Computed values

Within r²SCAN, Ir2MnGa (Fm-3m) is found to have a transport spin polarisation P_t (negative for minority spin) of 0.00 %, a minimum plasma frequency over all directions of 3.45 eV, a maximum plasma frequency over all directions of 3.45 eV, a ρλ figure of merit of 20.8 10⁻¹⁶ Ω m², a ρλ along the best axis of 20.8 10⁻¹⁶ Ω m² and a ρλ along the worst axis of 20.8 10⁻¹⁶ Ω m². A neutral Se vacancy in ZnInAsSe (R3m) (Se-rich) was studied in HSE06, where its defect formation energy equals 3.2 eV. Within r2SCAN+rVV10, AlCuP2S6 (R3, No. 146) is found to have a magnetization M of 0.0 Bohr magnetons per atom. GeTe4Zn2 (I-42m, No. 121) was studied in r2SCAN+rVV10, where its density ρ equals 5.60 g/cm3, its ΔE vs. competing phases equals 17 meV per atom and its E_coh equals 2.80 eV atom⁻¹. Within r²SCAN, the (111) surface plane of Nb4NiSi (P4/mcc, No. 124) (no spin) is found to have a surface energy σ of 2.6 J/m². The (103) surface plane of Ga2Se2Te (I41md, No. 109) was studied in r2SCAN+rVV10, where its surface energy σ equals 0.6 J/m². Ca10ORh4 (P-1, No. 2) (no spin) was studied in r²SCAN, where its density ρ equals 3.63 g/cm3, its E_coh equals 3.70 eV atom⁻¹ and its DOS at the Fermi level equals 0.356 per eV per atom. The (110) surface of inverse spinel NiFe2O4 (Imma) was studied in r2SCAN+U+rVV10, where its VBM depth below vacuum equals 5.6 eV. An O_i center in Ge5Pt2 (C2/c, No. 15) was studied in r²SCAN, where its relaxation volume of one O interstitial equals 10.0 Å3 and its Δμ_tot of the cell upon incorporation of a single O atom equals 0.00 μ_B. Within r2SCANh, Ba16N8O24P7Sb (Cm, No. 8) is found to have an atomic volume of 16 A^3/atom. The (100) surface plane of Al2CaZn2 (I4/mmm, No. 139) was studied in r²SCAN, where its surface energy σ equals 1.2 J/m². Within the study of a defect (r2SCAN, against HSE06's band edges, with one trapped carrier's self-interaction removed), a La_Hf center in monoclinic HfO2 (P21/c, No. 14) is found to have a defect formation energy at mid-gap under the most favorable growth conditions of 1.19 eV. Within a fit to the RPA's screening (on r2SCAN's bands), AlCl3 (Cmcm, No. 63) is found to have an inverse screening length of 1.26 Å⁻¹. The (130) surface of Ba5Ru2O9(O2) (C2/c) was studied in r²SCAN, where its surface energy σ equals 0.8 J/m². Within r²SCAN, CoGeSm (Pnma, No. 62) is found to have a rigidity modulus of 51 GPa and a modulus of elasticity in tension of 122 GPa. Within r²SCAN, Ge3La4 (I-43d, No. 220) is found to have an atomic volume of 30 A^3/atom.